Compound; Symmetry; Case; Functional; Remark; Result
TiMoN2; P-3m1; (10-10) surface, 7.4 Å film; GGA-PBEsol; -; density of electronic states g(E) within roughly 0.2 eV on either side of the Fermi level 0.560 states/eV per atom
RuNi; -; (110)-oriented film, film thickness ~9 Å, {100}-oriented with respect to the parent cubic axes, W in place of the outermost Ru; GGA-PBEsol; -; density of electronic states g(E) within roughly 0.2 eV on either side of the Fermi level 1.320 states/eV per atom
TiSnSe₂Te₂; Pm; 2D slab, 2-layer slab; r²SCAN+rVV10; -; density of electronic states g(E) within roughly 0.2 eV on either side of the Fermi level 0.199 states/eV per atom
tantalum(IV) carbide; -; (001)-oriented film, around 11 Å in thickness; optB88-vdW; -; density of electronic states g(E) within roughly 0.2 eV on either side of the Fermi level 0.367 states/eV per atom
Ru3Rh; Pmmn; (010) surface, 6.5 Å film; GGA-PBEsol; -; density of electronic states g(E) within roughly 0.2 eV on either side of the Fermi level 1.377 states/eV per atom
Lu₂InAl₂As; Amm2; -; PBE+D3; -; density of electronic states g(E) within roughly 0.2 eV on either side of the Fermi level 0.301 states/eV per atom
MgMnGe; P4/nmm; (100) surface, 7.8 Å film; vdW-DF-C09; -; "density of electronic states g(E) within roughly 0.2 eV on either side of the Fermi level 0.710 states/eV per atom; spin polarization near EF -7.49 %; largest single-site spin moment (m_max) 3.105 μ_B"
(010) Ta₂VC₃ surface; Immm; thickness t = 10.9 Å; GGA-PBEsol; -; density of electronic states g(E) within roughly 0.2 eV on either side of the Fermi level 0.448 states/eV per atom
(110) HfTi₃ surface; P4/mmm; thickness t = 10.6 Å; LDA; -; density of electronic states g(E) within roughly 0.2 eV on either side of the Fermi level 1.922 states/eV per atom
(112̄0) tantalum monophosphide surface; P6̄m2; thickness t = 11.6 Å; LDA; -; density of electronic states g(E) within roughly 0.2 eV on either side of the Fermi level 0.485 states/eV per atom
MnFeB2; Pmc21; -; GGA-PBE; -; "density of electronic states g(E) within roughly 0.2 eV on either side of the Fermi level 0.470 states/eV per atom; spin polarization near EF -57.05 %; largest single-site spin moment (m_max) 1.944 μ_B"
ZrTiTe₄; P2/m; -; LDA (VWN); doubtful: the k-mesh, or the interpolation on it, may be too coarse; density of electronic states g(E) within roughly 0.2 eV on either side of the Fermi level 0.393 states/eV per atom
CoNiAl2; Pmma; (100) surface, 8.1 Å film; GGA-PBE; -; density of electronic states g(E) within roughly 0.2 eV on either side of the Fermi level 0.470 states/eV per atom
TaSnSe₂S₂; Pm; 2D slab, layer number N = 1; optB88-vdW; -; density of electronic states g(E) within roughly 0.2 eV on either side of the Fermi level 0.369 states/eV per atom
HfTaSe₄; C2/m; 2D slab, layer number N = 1; LDA; -; density of electronic states g(E) within roughly 0.2 eV on either side of the Fermi level 0.335 states/eV per atom
(100) Sr₂CuO₂Br₂ surface; I4/mmm; thickness t = 6.0 Å; LDA; doubtful; density of electronic states g(E) within roughly 0.2 eV on either side of the Fermi level 0.339 states/eV per atom